First-principles data

| Crystal | Space group | Method | Remark | Energy of mixing from Pb2CdO2Cl2 and Pb2CdO2Br2 in the C2/m structure [meV/atom] |
|---|---|---|---|---|
| Pb$_4$Cd$_2$O$_4$BrCl$_3$ | P1, #1 | DFT-LDA | doubtful: it includes the strain energy of another functional's geometry | 1.710 |